Compound & System & Functional & B–O–B bond angle [degrees] \\
\hline
hexagonal BN & pair made of an oxygen atom occupying a nitrogen lattice site and a boron vacancy, at the measured lattice, charge -2, C2 symmetry, atom: the defect's O, with 2 B as neighbours & DFT (r2SCAN) & 127 \\